Simulation summary

AsTe2 (P2_1), neutral Te monovacancy (V_Te) (site 1 of 4), 36-atom cell
functional: r2SCAN+D4
calculated E_gap (HOMO-LUMO): 0.020 eV

KFeFCl2 (P4/mmm), Cs substituting for K (Cs_K), 1 in 6
functional: DFT-HSE06
calculated E_gap (HOMO-LUMO): 4.044 eV
cell spin magnetic moment: 0.000 μB
maximum local spin moment: 3.515 μB

LaAuSb (P6_3/mmc), Bi substituting for Sb (Bi_Sb), 1 in 12
functional: DFT-HSE06
calculated E_gap (HOMO-LUMO): 0.000 eV

zero-dimensional perovskite Cs4PbBr6 (R-3c), Ga substituting for Pb, 1 in 4
functional: DD-RSH-CAM
calculated E_gap (HOMO-LUMO): 2.555 eV
cell spin magnetic moment: 1 μB
maximum local spin moment: 0.426 μB

Sn5Ge2Si9 (P1), As substituting for Ge (As_Ge) (next to 1 Ge, 1 Si and 2 Sn), 1 in 4
functional: DFT-r2SCAN
calculated E_gap (HOMO-LUMO): 0.000 eV

ramsdellite TiO2, Ag substituting for Ti (Ag_Ti), 1 in 8
functional: mTASK
calculated E_gap (HOMO-LUMO): 0.913 eV

Sn8Ge2S9Se (P1), neutral antisite S on the Sn sublattice (S_Sn) (site 5 of 8), 40-atom cell
functional: HISS+SOC
remark: doubtful: the k-points may have missed a band edge, or a crossing of bands
calculated E_gap (HOMO-LUMO): 0.063 eV

Cu2CdGeSe4 (Pc), Li substituting for Cd (Li_Cd), 1 in 4
functional: DFT-PBEsol
calculated E_gap (HOMO-LUMO): 0.000 eV

LaAuBi (P63/mmc), Pd substituting for Au, 1 in 12
functional: MS-PBEl
calculated E_gap (HOMO-LUMO): 0.000 eV

In5Ga2As7 (R3m), neutral In monovacancy (V_In) (site 2 of 5), 42-atom cell
functional: DFT-HSE06
calculated E_gap (HOMO-LUMO): 0.000 eV
maximum local spin moment: 0.098 μB

Pb7S4Se3 (P1), neutral S vacancy (site 4 of 4), 28-atom cell
functional: DFT-HSE06
calculated E_gap (HOMO-LUMO): 0.000 eV

Y8S7 (I4/mmm)
functional: SOGGA
calculated E_gap (HOMO-LUMO): 0.000 eV

TiS2 (I4_1/amd), Te substituting for Ti (Te_Ti), 1 in 8
functional: HLE17
calculated E_gap (HOMO-LUMO): 0.111 eV

SnGe4S4Se (Cm), neutral Ge monovacancy (V_Ge) (site 1 of 4), 30-atom cell
functional: DFT-HSE06
calculated E_gap (HOMO-LUMO): 0.037 eV

Ba2IrZnO6 (Fm-3m)
functional: HISS
remark: not the ground state
calculated E_gap (HOMO-LUMO): 2.276 eV
maximum local spin moment: 1.526 μB

CuC2N3 (Cmcm), Ir substituting for Cu, 25% Ir
functional: r2SCAN+D3(BJ)-ATM
remark: doubtful: the moment doesn't fit the electron count, so bands are partly filled on this k-mesh
calculated E_gap (HOMO-LUMO): 0.000 eV

Mg3Nb6O11 (P-3m1), Lu substituting for Mg (6-fold site), 1 in 6
functional: DFT-PBEsol
calculated E_gap (HOMO-LUMO): 0.000 eV

Cd4Hg2Se5Te (P3m1)
functional: DFT-r2SCAN
calculated E_gap (HOMO-LUMO): 0.023 eV

MgZn2WO6 (R3), Cu substituting for Zn (Cu_Zn) (3-fold site), 1 in 8
functional: DFT-HSE06
calculated E_gap (HOMO-LUMO): 2.932 eV
cell spin magnetic moment: 1 μB
maximum local spin moment: 0.784 μB

double perovskite MgLa2GeO6, Cr substituting for Ge (Cr_Ge), 1 in 4
functional: DFT-HSE06
calculated E_gap (HOMO-LUMO): 2.717 eV
cell spin magnetic moment: 2 μB
maximum local spin moment: 1.952 μB

CdHg3ZnTe5 (Cm), neutral Hg monovacancy (V_Hg) (site 1 of 3), 30-atom cell
functional: DFT-PBEsol
calculated E_gap (HOMO-LUMO): 0.000 eV

Ge11C (C2), neutral Ge interstitial, 24-atom cell
functional: DFT-HSE06
calculated E_gap (HOMO-LUMO): 0.000 eV

LuScO2 (R-3m), S substituting for O (S_O), 6.25% S
functional: DFT-HSE06
remark: doubtful: the k-points may have missed a band edge, or a crossing of bands
calculated E_gap (HOMO-LUMO): 0.026 eV

In3Ga2P2Sb3 (C2), Sn substituting for In (site 1 of 2), 1 in 9
functional: DFT-PBEsol
calculated E_gap (HOMO-LUMO): 0.000 eV

In7As2Sb5 (P1), S substituting for As (S_As) (site 2 of 2), 1 in 4
functional: DFT-HSE06
calculated E_gap (HOMO-LUMO): 0.000 eV

2H-MoTe2 (P63/mmc), K substituting for Mo, 1 in 8
functional: rVV10
calculated E_gap (HOMO-LUMO): 0.000 eV

SnSi7C8 (C2), neutral native C interstitial (C_i), 48-atom cell
functional: DFT-HSE06
calculated E_gap (HOMO-LUMO): 0.937 eV

NaBiZr2O6 (C2/m), neutral Zr monovacancy (V_Zr), 30-atom cell
functional: vdW-DF-C09
calculated E_gap (HOMO-LUMO): 1.316 eV

Ga6P5Sb (Cm), neutral Ga-on-P antisite (site 3 of 3), 36-atom cell
functional: DFT-HSE06
calculated E_gap (HOMO-LUMO): 0.156 eV

SnS2 (Fd-3m), Fe substituting for Sn (Fe_Sn), 6.25% Fe
functional: BEEF-vdW
calculated E_gap (HOMO-LUMO): 0.000 eV

Al3B3As4Sb2 (P3m1), Si substituting for As (Si_As) (site 2 of 4), 1 in 12
functional: DFT-PBEsol
calculated E_gap (HOMO-LUMO): 0.000 eV

In2Ga3P2Sb3 (Cm), neutral P vacancy (next to 3 Ga and 1 In), 30-atom cell
functional: OFR2
calculated E_gap (HOMO-LUMO): 0.000 eV